crystal  space group  theory  bulk modulus B0 [GPa]
Al1 Ge1 Pd5  P4/mmm  r2SCAN meta-GGA  171